Simulation summary

## molybdenite (MoS2) (P6_3/mmc), substitutional Sb on the S site (Sb_S), Δμ_i = 0 for all elements, relative to the elemental phases
rev-vdW-DF2 with HSE06 band edges results
remark: not converged with the cell's size; not checked against measurements
ΔH_f (E_F = E_VBM + E_g/2): 1.90 eV
most stable charge state with the Fermi level at midgap: -1 e

## CuBa (P6_3/mmc), at the r2SCAN equilibrium geometry
HSE06 + Boltzmann transport with a constant mean free path results
remark: not checked against measurements; without dispersion, so weakly bound layers or chains may lie too far apart
three-axis-averaged transverse orbital Δρ/ρ(0) at Bℓ = 100 T nm (ℓ the mean free path): 4.6 %
three-axis-averaged transverse orbital Δρ/ρ(0) at Bℓ = 1000 T nm (ℓ the mean free path): 88 %
longitudinal orbital magnetoresistance Δρ/ρ at Bℓ = 100 T nm, averaged over three axes: 2.2 %
longitudinal orbital magnetoresistance Δρ/ρ at Bℓ = 1000 T nm, averaged over three axes: 26 %

## Ru(0001)-(2×2) with 0.25 ML of O in hcp sites, Si atom (bonded to 4 O) of intact adsorbed Si(OEt)4, coverage 0.99 × 10¹⁴ cm⁻²
r2SCAN on r2SCAN+rVV10 geometries results
ground-state QTAIM charge of Si: 3.19 e

## amorphous InGaZnO4 of low density (5.24 g/cm³), Ga atom (bonded to 4 O; 3.91 Å from the defect) at an O vacancy (charge +2; the missing O was bonded to 1 Ga and 2 Zn; nearest metals Zn at 2.1 Å, Zn at 3.1 Å, Zn at 3.3 Å, Zn at 3.4 Å and In at 3.4 Å)
r2SCAN results
remark: not checked against measurements; a learned potential made the glass; includes a lasting rearrangement of the glass; without the cell's charged background, about 0.2 eV higher per unit of positive charge; with the core hole its sign may differ
initial-state ΔBE(Ga 1s) vs. the Ga mean in the defect-free film: -0.13 eV
ΔE_B(Ga 1s, initial state) with respect to the same site in the defect-free cell: 0.04 eV

## the reaction Ti(CH3CH(CH2)CH3)(N(CH3)2)2Cl* → Ti(CH3C(CH2)CH3)(N(CH3)2)2Cl* + H* on Al-terminated γ-TiAl(110)
r2SCAN+rVV10//rev-vdW-DF2 results
remark: this method puts whole depositions too far uphill; the slab's lower magnetic state isn't used
reaction energy for separately adsorbed reactants and products: 0.12 eV

## clean Si(100)-p(2×2) with buckled dimers, Cl atom (bonded to Al) of intact adsorbed AlCl3, coverage 0.85 × 10¹⁴ cm⁻²
r2SCAN on r2SCAN+rVV10 geometries results
ground-state QTAIM charge of Cl: -0.79 e
atoms-in-molecules (AIM) charge on Cl with the core vacancy present and its charge counted: 0.02 e
core-hole-induced increase in the adsorbate's Bader electron count (overestimates CT): 0.36

## solid Al(C2H6Te)Br3 (C2H6Te has SMILES C[Te]C), molecular crystal, space group Pbcm, 4 formula units per primitive cell
rev-vdW-DF2 results
volumetric mass density: 3.020 g/cm³
shortest unit-cell edge: 6.565 Å
second-longest unit-cell edge: 10.612 Å
maximum lattice parameter, max(a, b, c): 13.397 Å
wavenumber of the softest optical mode at Γ: 11 1/cm

## TiF4 on the Si-terminated (111) surface of C54-phase TiSi2
detailed balance with unit sticking on optB88-vdW//rev-vdW-DF2 results
remark: the same calculation in rev-vdW-DF2 missed its lab check on binding energies
lg(k_des/s⁻¹) at T = 200 °C: 12.2
lg(k_des/s⁻¹) at T = 300 °C: 12.6
lg(k_des/s⁻¹) at T = 400 °C: 12.8

## ordered Hf0.5Zr0.5O2 (Pc), substitutional Ga on the Hf site (Ga_Hf), total magnetization (μB): 1 for q = 0, 0 for q = -1
HSE06 results
remark: the same atoms are lower as another defect
total mass-weighted distortion ΔQ (0/-1): 3.19 amu^½ Å
maximum atomic displacement between charge states 0 and -1: 0.21 Å

## reaction Ti(N(CH3)2)2Cl2* → Ti(N(CH3)2)2Cl* + Cl* on Al-terminated Al3Ti(110)
r2SCAN+rVV10//rev-vdW-DF2 results
remark: the same calculation in rev-vdW-DF2 missed its lab check; may include the slab's own magnetism
activation barrier relative to the adsorbed reactant: 0.50 eV
energy of the activated complex relative to the reactant in the gas phase: -1.81 eV

## perovskite phase of SrTiO3, (110) film clamped to the lattice of LaNiO3, space group Imma, pseudocubic axes a ≤ b
LDA results
remark: not checked against measurements
unit-cell dimension a: 3.844 Å
cell length b: 3.844 Å
cell parameter along the c axis: 3.759 Å
unit-cell volume per formula unit (V/Z): 55.49 Å^3
average bond angle at the anions bridging octahedra: 167.4 degrees
maximum angular distortion of the unit cell from 90°: 2.5 degrees

## gas-phase ion-pair formation e⁻ + PCl2(NEtMe) → PCl2⁻ + NEtMe⁺ (rearranged) + e⁻
ωB97M-V//ωB97X-D3(BJ) results
remark: not checked against measurements
thermodynamic threshold (T = 0 K): 6.68 eV

## B at a subsurface interstitial site of Al-terminated Al3Ta(110), 1.4 B nm⁻², minimum-energy site for 2.15 Å ≤ depth ≤ 5 Å
rev-vdW-DF2 results
remark: this method missed its lab check on pure metals
B absorption energy E_abs referenced to gas-phase BH3 − 3/2 H2 (negative values are exothermic): 0.18 eV
ΔE relative to on-surface B: -0.40 eV

## gas-phase reaction Zr(OMe)4 + H2O → Zr(OH)(OMe)3 + MeOH
transition-state theory on ωB97M(2)//PBE0-D3(BJ) results
remark: not checked against measurements; the saddle lies below the separated products; the reactants first form a complex; the barrier from the reactants' complex may be much higher
log10 of the pseudo-first-order rate coefficient (s⁻¹) at 200 °C under 100 Pa of the co-reactant: 3.3
log10 of the pseudo-first-order rate coefficient (s⁻¹) at 300 °C under 100 Pa of the co-reactant: 3.3
log10 of the pseudo-first-order rate coefficient (s⁻¹) at 400 °C under 100 Pa of the co-reactant: 3.4

## Al on W's site in free-standing monolayer 2H-WS2
HSE06 results
remark: a lower bound, as the guest's own compounds aren't counted; not checked against measurements
formation energy in charge state 0, W-rich conditions, with Al in equilibrium with fcc Al: 3.28 eV
formation energy in charge state 0, S-rich conditions, with Al in equilibrium with fcc Al: 0.53 eV

## clean TiN(100) surface, p-toluidine adsorbed, simulation cell cross-section 1.16 nm²
optB88-vdW//r2SCAN+rVV10 results
remark: not checked against measurements
energy change on adsorption of the intact molecule (negative if bound): -1.48 eV

## polar orthorhombic (Pca21) HfO2 with uncompensated vacancies on 1.56% of the O sites, (001) film at -2% biaxial strain, Hf32O63 cell
r2SCAN results
remark: not checked against measurements
a-axis length: 5.140 Å
b-axis length: 4.929 Å
unit-cell edge c: 5.117 Å

## Li2Ca2Ta3O10 (I4/mmm), r2SCAN structure
LAK results
a-axis ρ₀λ figure of merit in the constant-mean-free-path approximation: 29.6 ×10⁻¹⁶ Ω m²
ρλ along the c axis at constant λ: 1550 ×10⁻¹⁶ Ω m²
resistivity-mean free path product ρλ in the constant-λ approximation (from the orientationally averaged conductivity): 44.0 ×10⁻¹⁶ Ω m²

## hcp Ru(0001) / L12 Al3Li(111) junction, listed bottom to top, 4:1 surface-cell match, strain ≤ 2.3%, close-packed rows parallel
r2SCAN results
remark: an idealized interface
interlayer spacing between the lower Ru and the upper Al3Li: 2.05 Å
interfacial Ru-Li bond length (shortest), lower Ru and upper Al3Li: 2.68 Å
interfacial Ru-Al bond length (shortest), lower Ru and upper Al3Li: 2.55 Å

## AlH(CH3)* → Al(CH3)* + H* on Al/Co-terminated CoAl(110)
rev-vdW-DF2 results
remark: this method puts whole depositions too far uphill
reaction energy for separately adsorbed reactants and products: -0.12 eV

## a-InGaZnO (In:Ga:Zn = 3:2:1), In atom (bonded to 5 O; to 4 O without the defect; 2.76 Å from the defect) at interstitial H (charge -1; as a hydroxyl; nearest metals Ga at 2.4 Å, In at 2.8 Å, In at 2.9 Å, In at 3.1 Å and Ga at 3.1 Å)
HSE06 on r2SCAN geometries results
remark: such values missed their lab check, which had only other elements; a learned potential made the glass; metals trap two of the electrons, and in HSE06 such forms are almost never as stable as charge +1; includes a lasting rearrangement of the glass; the sign means little, as η is near 1
¹¹⁵In nuclear quadrupole coupling constant (C_Q): 221 MHz

## gas-phase reaction WCl4(OiPr)2 → WCl4(OiPr) + OiPr
PBE0-D3(BJ) results
remark: not checked against measurements
bond dissociation enthalpy at 298 K: 279.2 kJ/mol
reaction entropy at a temperature of 298 K and a pressure of 1 bar: 220 J/(mol K)

## pristine Cu(111), reaction HfCl4 → HfCl3* + Cl* at a full inhibitor layer of diethyl sulfide (bound by Et2S → C4H9S* + ½ H2; 2.7 per nm²), less one molecule per cell,, 1.48 nm² slab cell, gas phase at 10 Pa
transition-state theory on rev-vdW-DF2//r2SCAN+rVV10 results
remark: not checked against measurements; the inhibitors move aside, over an unknown barrier; the product can fall back, so it assumes a further step that takes 1 s; with estimated vibrations
log10(r_net / s⁻¹) per site at 150 °C, competing reactions neglected: -1.8
log10(r_net / s⁻¹) per site at 250 °C, competing reactions neglected: -3.6
log10(r_net / s⁻¹) per site at 350 °C, competing reactions neglected: -5.0

## gas-phase reaction SnH3(OiPr) → SnH2 + iPrOH
r2SCAN-D4//PBE0-D3(BJ) results
remark: not checked against measurements
enthalpy of reaction at 298 K: 104.0 kJ/mol

## BF3(ads) on dehydrated amorphous SiO2, 1.4 free OH per 100 Å², strained Si exposed, coverage 0.69 per nm², reacted: split into BF2 (on O) and F (on Si), 1 B-F bond opened
rev-vdW-DF2//r2SCAN+rVV10 results
remark: the same calculation in r2SCAN+rVV10 missed its lab check; one small patch, and a learned potential made the glass; the surface is metastable, as it has a lower form; other products may be lower
reactive chemisorption energy, gas-phase reference (negative = exothermic): -2.97 eV

## three-coordinated Si dangling-bond site (all three neighbours O) near the interface of SiO2 on a Si(001) substrate, interface model 3, 3.6 Å into the amorphous SiO2 from interface 2, total charge 0, reaction: Si• + H2O → Si-OH + H
r2SCAN results
remark: one path at one site in one model; the released atom ends up bonded, not free; not checked against measurements
activation energy of the forward reaction: 0.93 eV

## aqueous reaction of HF with Si(NH2)2F–NHSiH3 (a molecular model of silicon nitride) to cleave the Si–N linkage, 6 extra explicit H2O, [etchant] = 1 M, associative pathway
ωB97M-V/SMD//B3LYP-D4 results
remark: this method missed its lab check
E_el(INT3, adduct) − E_el(separated reactants): -101.8 kJ/mol
electronic energy of the fourth transition state relative to the separated reactants (2 H transfers): -99.5 kJ/mol
electronic energy of the fourth intermediate (an adduct) with respect to the isolated reactants: -171.6 kJ/mol
electronic energy of the fifth transition state relative to the separated reactants (H transfer): -136.3 kJ/mol
fifth-intermediate (adduct) electronic energy referenced to the reactants at infinite separation: -138.7 kJ/mol
electronic energy of the sixth transition state relative to the separated reactants (H transfer): -121.0 kJ/mol

## gas-phase electron-impact dissociative ionization NbF5 + e⁻ → F⁺ + NbF4 + 2e⁻
CCSD(T)//ωB97X-D3(BJ) results
remark: not checked against measurements
thermodynamic threshold (T = 0 K): 22.65 eV

## HfO2 (P42/nmc), Sc on Hf's site
r2SCAN with HSE06 band edges results
remark: this method missed its lab check
highest stable charge state: 1 e
lowest stable net charge: -1 e

## the Al vacancy on Al-terminated fluorite PtAl2(111), ideal cut, lowest-energy termination
r2SCAN results
remark: this method missed its lab check on pure metals' adatoms
migration energy: 1.04 eV
sum of formation and migration energies for diffusion, stoichiometric composition at 300 °C: 2.13 eV

## Ge, Au interstitial defect (Au_i), +1 charge state, 1 × 10²⁰ defects per cm³, excluding phonon scattering by free carriers
r2SCAN + T-matrix and Boltzmann transport results
remark: this method missed its lab check on dopants that give free carriers; rough, as an atom is too loosely held to be harmonic
κ_lat at room temperature with defect-induced IFC changes alone (defect mass set to zero): 33.3 W/(m K)

## the reaction CH3CCCCH3* → CH3CCCCH2* + H* on Mo(110)
RPBE//rev-vdW-DF2 results
activation barrier relative to the adsorbed reactant: 0.68 eV